First-principles data

Calculations on the (1 1 0) facet of SrAuAs [I41md] (film thickness 12.4 Å) with MACE-MPA-0 (machine-learned potential) yield a specific surface energy of 0.58 J/m^2.
With PBEsol, we obtain for the (1 1 0) facet of Rb2PdCl3I [Amm2] (film thickness 6.2 Å) a specific surface energy of 0.17 J/m^2.
With MACE-MPA-0 (machine-learned potential), we obtain for the (11-20) facet of BaSbAsO6 [P312] (film thickness 10.3 Å) a specific surface energy of 0.73 J/m^2.
With r2SCAN, we obtain for the (1 0 0) facet of Zn3Se2Te [I-4m2] (film thickness 6.1 Å) a specific surface energy of 0.40 J/m^2.